DFT results

According to r2SCAN, Si substituting for As (site 1 of 2) in Sn4As3 (R-3m) (1 in 12) has a lattice constant a of 4.091 Å, a cell parameter along the c axis of 36.39 Å, a mean distance between the dopant and its 6 nearest neighbours of 2.809 Å and a change in cell volume per atom of -1.040 %.